Computed values

formula, symmetry, case, functional, "closest tantalum–aluminum distance, charge state +2 [Å]", "closest tantalum–aluminum distance, charge state +1 [Å]", "closest tantalum–aluminum distance, charge state 0 [Å]"
AlSb, F-43m, interstitial Ta, DD-RSH-CAM, 2.79, 2.65, 2.64